LDA gives a cobalt phosphosulfide(001) slab [P2_1/c, monoclinic] (13.3 Å thin film) (remark: doubtful: the gap is so narrow that the bands may be crossed or inverted) a theoretical minimum vertical band gap of 0.225 eV.